Computed values

HSE06 + spin-orbit coupling run on In0.5Al0.5P/Si0.09375Ge0.90625, coherently strained to (110)-oriented GaAs (remark: this method failed a lab check: barrier for electrons) finished: electron barrier from the first layer into the second = -0.188 eV
DFT-r2SCAN run on ZnAl2GeN4 in I-42m, No. 121, neutral V_Ge center, under germanium-rich conditions finished: defect formation energy = 8.35 eV